HfO₂ (Pbcn, SG 60) with aluminum at 6.25% of cation sites, charge neutrality being kept by oxygen vacancies at 1.56% of oxygen sites, Hf₃₀Al₂O₆₃ SQS supercell, one configuration, matched to the polar phase's (001) plane at -1% biaxial strain, own lowest-energy orientation / DFT-r2SCAN (remark: not checked against measurements) / relative energy (polar Pca2_1 film = 0) 9.8 meV per formula unit
HfO₂ with the antipolar Pbca structure, lattice-matched to the polar phase's (111) plane under -1% biaxial strain, in its own preferred orientation by energy / HSE06 on r2SCAN+rVV10 geometries (remark: not checked against measurements) / relative energy (polar Pca2_1 film = 0) -17.9 meV per formula unit
ZrO₂ in the tetragonal P42/nmc structure with Ba replacing 3.12% of the cations, charge-balanced by vacancies on 1.56% of the O sites, Zr₃₁BaO₆₃ SQS supercell, one configuration, matched to the polar phase's (001) plane at 0% biaxial strain, own lowest-energy orientation / DFT (LDA) (remark: the same calculation in r2SCAN+rVV10 missed its lab check) / relative energy (polar Pca2_1 film = 0) 23.7 meV per formula unit
antipolar orthorhombic (Pbca) HfO2 with Ce on 6.25% of the cation sites, clamped to the polar phase's (111) plane at -1% biaxial strain, in its own lowest orientation, one quasi-random Hf30Ce2O64 cell / DFT-PBEsol (remark: not checked against measurements) / relative energy (polar Pca2_1 film = 0) -12.6 meV per formula unit
polar Pca2₁ phase of ZrO₂ with 6.25 cat.% Sc and compensating vacancies on 1.56% of O sites, Zr₃₀Sc₂O₆₃ SQS supercell, one configuration, matched to the polar phase's (001) plane at +1% biaxial strain, own lowest-energy orientation / DFT-PBEsol (remark: not checked against measurements) / relative energy (polar Pca2_1 film = 0) -5.0 meV per formula unit
tetragonal (P42/nmc) Hf0.5Zr0.5O2, clamped to the polar phase's (001) plane at +1% biaxial strain, in its own lowest orientation, one quasi-random Hf16Zr16O64 cell / r2SCAN+rVV10 (remark: this method missed its lab check) / relative energy (polar Pca2_1 film = 0) 61.2 meV per formula unit